Simulation summary

We ran GGA-PBEsol on TaTiSi₂ in Amm2, no. 38 (remark: without LO-TO splitting) and found that its ω_max(Γ) is 466 cm⁻¹. We ran GGA-PBEsol on LaZnCu₄ in F-43m, no. 216 (remark: without LO-TO splitting) and found that its ω_max(Γ) is 261 cm⁻¹. We ran r²SCAN on MgLaAgP₂ in P3m1, no. 156 and found that its mass per unit volume is 5.017 g/cm³, its ⟨dNN⟩ is 2.670 Å, its cell parameter a is 4.269 Å, its unit-cell parameter c is 6.986 Å and its ⟨dNN⟩ (Ag site, 4-fold coordination) is 2.624 Å. We ran PET-OMat-S (machine-learned potential) on Cs₅CuO₂Te in P4/mmm, no. 123 and found that its average volume per atom is 39.2 Å³ per atom. We ran DFT-LDA on 1T-PdSe₂ in P-3m1, no. 164 and found that its density of states N(E) averaged over approximately EF ± 0.2 eV is 0.415 states/eV per atom and its mean Fermi velocity ⟨vF⟩ is 5.999 10⁵ m/s. When 15R-SiC (-0.8% biaxial strain in the (11-20) plane) is calculated with DD-PBE0, the calculated minimum vertical band gap is 4.300 eV. When unstrained SiC (3C, F-43m) is measured, the smallest direct gap is 6.0 eV (298 K). We ran MS-PBEl on Au2In in I4/mcm and found that its density of states N(E) averaged over approximately EF ± 0.2 eV is 0.282 states/eV per atom. We ran r²SCAN on NbNi3 in Pm-3n and found that its mass per unit volume is 9.082 g/cm³, its ⟨dNN⟩ is 2.376 Å, its cell parameter a is 4.616 Å and its ⟨dNN⟩ (Nb site, 12-fold coordination) is 2.580 Å. We ran PET-OMat-S (machine-learned potential) on Ni9GaGe2 in P-3m1 and found that its average volume per atom is 11.4 Å³ per atom. We ran AM05 on Sr₆Ag₃AlSn₂ in C2, no. 5 and found that its calculated electronic band gap is 0.00 eV. We ran r²SCAN on Pt4AlGa3Ge4 in P-43m (-1% uniaxial strain along [001]) and found that its lowest optical-branch frequency at the BZ center (negative for an imaginary mode) is 82.05 cm⁻¹. We ran r²SCAN on ordered Ta₀.₅Nb₀.₅SiAs in P4mm, no. 99 and found that its heat of formation is -0.60 eV atom⁻¹.